DFT results

Calculations on LaAu (Pnma, no. 62) with r²SCAN yield an energy of formation of -0.9 eV/atom.
With r²SCAN+rVV10, we obtain for SrSnP2Se6 (P2_1, no. 4) an energy of formation of -0.7 eV/atom.
Calculations on fluorite-type PtGa2 (Fm-3m, no. 225) with r²SCAN yield an energy of formation of -0.6 eV/atom.
Calculations on Ir2Pt3Al2P (P-42m) with r²SCAN yield an energy of formation of -0.6 eV/atom.
Calculations on SrZn2F6 (P-31m) with r²SCAN yield an energy of formation of -3.1 eV/atom.
With r²SCAN, we obtain for Ba4Cu7Si3P13 (R3c, no. 161) an energy of formation of -0.6 eV/atom.
Calculations on MgInBr3 (R3m, no. 160) with r²SCAN+rVV10 yield an energy of formation of -1.3 eV/atom.
With r²SCAN+rVV10, we obtain for La2IrPtI (P-6m2, no. 187) an energy of formation of -1.1 eV/atom.
With r²SCAN, we obtain for SrBi2Sb2O9 (I4/mmm, no. 139) an energy of formation of -1.7 eV/atom.
With rev-vdW-DF2, we obtain for InSnSeCl (Pmn21) an energy of formation of -0.7 eV/atom.
Calculations on LuTi2O5Br (Cm, no. 8) with r²SCAN yield an energy of formation of -3.2 eV/atom.
With HSE, we obtain for Tl5O2Cl (Pm, no. 6) an energy of formation of -0.6 eV/atom.
Calculations on NaScTe2 (I4_1/amd, no. 141) with r²SCAN yield an energy of formation of -1.3 eV/atom.
With r²SCAN+rVV10, we obtain for YNi2Be3 (P6/mmm) an energy of formation of -0.3 eV/atom.
With r²SCAN+rVV10, we obtain for RbSrAs (Pnma, no. 62) an energy of formation of -1.0 eV/atom.
With r²SCAN+rVV10, we obtain for Ca2HfTiN4 (Pmm2) an energy of formation of -1.7 eV/atom.
Calculations on Ba3SnN (Pnma) with r²SCAN+rVV10 yield an energy of formation of -0.7 eV/atom.
Calculations on YSBr (Pnma, no. 62) with r²SCAN yield an energy of formation of -2.3 eV/atom.
With rev-vdW-DF2, we obtain for InGe2Cl6F (P-6m2, no. 187) an energy of formation of -1.1 eV/atom.
With r²SCAN+rVV10, we obtain for Li3TlCl6 (P-31c, no. 163) an energy of formation of -1.6 eV/atom.
Calculations on Ba2Sc2Pb2O (I4/mmm, no. 139) with LDA yield an energy of formation of -1.4 eV/atom.
With r²SCAN, we obtain for KMg2Zn2As3 (R-3m, no. 166) an energy of formation of -0.6 eV/atom.
Calculations on Pt2Be (Pnma, no. 62) with r²SCAN yield an energy of formation of -0.5 eV/atom.
With r²SCAN+rVV10, we obtain for PbBi6O4(PO4)4 (P-1, no. 2) an energy of formation of -2.0 eV/atom.
With r²SCAN, we obtain for AlSiF7 (Imma, no. 74) an energy of formation of -3.5 eV/atom.
With r²SCAN, we obtain for CeCo6Ni6B6 (R-3m, no. 166) an energy of formation of -0.3 eV/atom.
Calculations on K2Au (I4/mmm, no. 139) with GGA-PBE yield an energy of formation of -0.2 eV/atom.
Calculations on Cs3Pb2I3Cl4 (I4/mmm, no. 139) with r²SCAN+rVV10 yield an energy of formation of -1.6 eV/atom.
With vdW-DF-cx, we obtain for ZnIn2Se2S2 (C2, no. 5) an energy of formation of -0.6 eV/atom.
With r²SCAN, we obtain for ThAu2Be2 (I4/mmm) an energy of formation of -0.4 eV/atom.
Calculations on filled skutterudite CeFe4P12 (Im-3, no. 204) with r²SCAN yield an energy of formation of -0.6 eV/atom.
Calculations on BiTh2O2 (I4/mmm, no. 139) with r²SCAN yield an energy of formation of -2.8 eV/atom.